First-principles data

| Formula | Symmetry | Case | Theory | Remark | Result |
|---|---|---|---|---|---|
| AlN (aluminum nitride) | - | complex of interstitial N and Zr at the Al position, charge +1, spin 1/2, about C1 symmetry, nucleus: N with 1 N at 1.34 Å, 2 Al at 1.87 to 1.91 Å and 1 Zr at 2.16 Å, part of the defect, 1.34 Å from the atom with the most spin | HSE06 hybrid DFT | the sign means little, as η is near 1 | e²Qq/h (¹⁴N) -3.06 MHz; EFG asymmetry (Vxx − Vyy)/Vzz 0.98 |
| GaN (gallium nitride) | - | Nb at the Ga position, charge 0, spin 1, about C3v symmetry, nucleus: N with 4 Ga at 1.94 to 1.95 Å, 4.44 Å from the atom with the most spin, mean of 6 alike | r2SCAN on HSE06 geometries | - | e²Qq/h (¹⁴N) -0.11 MHz; net spin within the atom's Voronoi cell 0.003 electrons |
| BN | F-43m | Si on B's site next to interstitial H, charge +1, spin 1/2, about C3v symmetry, nucleus: N with 4 B at 1.56 to 1.60 Å and 1 H at 1.79 Å, 1.79 Å from the atom with the most spin, mean of 3 alike | r2SCAN on HSE06 geometries | this charge is never the stable one | e²Qq/h (¹⁴N) -0.41 MHz; net spin within the atom's Voronoi cell 0.056 electrons |